First-principles data

Formula & Space group & Method & Net moment [μB/atom] \\
\hline
TiNbSn & Pnma, orthorhombic & r²SCAN & 0.0 \\
Ba$_{3}$W$_{6}$P$_{7}$ & Amm2, orthorhombic & r²SCAN & 0.0 \\
SiHBr & Pmmn & r2SCAN+D4 & 0.0 \\
CsAlO$_{2}$ & Immm, orthorhombic & r²SCAN & 0.0 \\
LiIBr2 & P42/m & r2SCAN+D4 & 0.0 \\
Ca$_{2}$MgWO$_{6}$ & R3, rhombohedral & GGA-PBEsol & 0.0 \\
TaPdPt$_{2}$ & P2$_{1}$/m, monoclinic & r²SCAN & 0.0 \\
Pd$_{9}$Hg$_{2}$Pb & I4mm, tetragonal & r²SCAN & 0.0 \\